Cd3ZnS2Se2 [P3m1, #156], Mg substituting for Zn (Mg_Zn), 1-in-4 replacement / PBEsol / substitution energy -1.48 eV
In3GaO6 [R3, #146], Cl substituting for O (Cl_O) (site 2 of 2), 1-in-24 replacement / PBE+D3(BJ) (remark: doubtful: it includes the strain energy of another functional's geometry) / substitution energy 2.94 eV
Ba3TaTi2O9 [P-3m1, #164], F substituting for O (F_O) (next to 2 Ti), 1-in-18 replacement / PBE / substitution energy -0.06 eV
Hf2GaSb3 [P-4m2, #115], Ge substituting for Ga (Ge_Ga), 1-in-4 replacement / PBEsol / substitution energy -0.05 eV
InTe, Zn substituting for In in a sheet, 1 in 18 / PBEsol / substitution energy 0.72 eV
MgZn3S3Te [P3m1, #156], I substituting for Te (I_Te), 1-in-4 replacement / PBEsol / substitution energy 0.83 eV
Au2P3 [C2/m, #12], Se substituting for P (Se_P) (3-fold site), 1-in-18 replacement / PET-OMat-S (machine-learned potential) / substitution energy 0.86 eV
Sr2AsF [P4/mmm, #123], Se substituting for As (Se_As), -3% biaxial strain in the (001) plane (indexed on the ordered cell), 1 in 8 / PBE+D3(BJ) (remark: doubtful: it includes the strain energy of another functional's geometry) / substitution energy -0.67 eV